First-principles data

a-HfO2 with an OH site density of 6.7 sites/nm², tetraisopropoxohafnium adsorbed on a full inhibitor layer of (dimethylamino)trimethylsilane (bound by SiMe3(NMe2) + H* → SiC3H9* + C2H7N; 2.5 per nm²), in-plane cell area 1.19 nm², pressure of the gas 10 Pa | transition-state theory on HSE06-D3(BJ)//r²SCAN+rVV10 (remark: not checked against measurements; crowded by its periodic images; one patch of a glass that a learned potential made; with estimated vibrations) | common logarithm of the fraction of sites occupied by the intact molecule at equilibrium at 250 °C, disregarding reactions: -5.5